Computed values

HSE06 predicts that Fr2CuAgO4 (space group Amm2) has an average volume per atom of 24.5 Å³/atom.
MACE-MPA-0 (machine-learned potential) predicts that MgAg2SnTe4 (space group I-4) (+2.4% uniaxial strain along [100]) (remark: without LO-TO splitting) has a top zone-centre optical mode of 218 cm^-1.
HSE06 predicts that Cu2CaGeTe4 (space group I-42m) (remark: doubtful) has a hole effective mass mh* harmonically averaged over directions of 0.464 m_0.
r2SCAN gives NbPd (space group Pmma) a transverse sound velocity vt of the polycrystalline aggregate of 1.913 km s⁻¹ and an elastic Debye temperature θD of 255.6 K.